Computed values

| formula | case | functional | remark | net Ir atom uptake per ALD cycle at 400 °C [atoms/nm²] |
|---|---|---|---|---|
| thermal ALD of Ir on Ir(111) from Ir(CH2CHCH2)3, then O3, then H2 | doses: 10 Pa for 2 s then 100 Pa for 10 s then 100 Pa for 10 s, with 5 s purges | a mean-field microkinetic model on r2SCAN+rVV10//rev-vdW-DF2 (worse than guessing on published processes) | this model missed its lab check; the precursor already loosens a ligand as it lands; the model has no sink for the precursor's carbon, so any that stays limits growth; unlimited, CVD-like growth from an endless supply of gas, with solid C favoured | 3.6 |